Formula, Symmetry, Case, Theory, Result
GaGe₂Sb, I4̄2d, at 6 GPa, HSE06, calculated min. direct gap 0.806 eV
Mg₂CdZnO₄, P4̄2m, -, PBEsol+U, θD from the mean sound velocity 390.4 K